First-principles data

step with initial state cyclo[C(CH(CH<sub>3</sub>)<sub>2</sub>)CH<sub>2</sub>CH<sub>2</sub>CH(CH<sub>3</sub>)CH<sub>2</sub>CH<sub>2</sub>]* and final state cyclo[C(CH(CH<sub>3</sub>)<sub>2</sub>)CH<sub>2</sub>CH<sub>2</sub>CH(CH<sub>3</sub>)CH<sub>2</sub>CH]* + H* on Ru (0001) | RPBE//rev-vdW-DF2 | forward activation barrier from the adsorbed reactant: 0.44 eV
CH<sub>2</sub>C(CH)CH<sub>2</sub>* → CH<sub>2</sub>C(C)CH<sub>2</sub>* + H* on Mo(111) | rev-vdW-DF2 (remark: this method missed its lab check) | forward activation barrier from the adsorbed reactant: 0.34 eV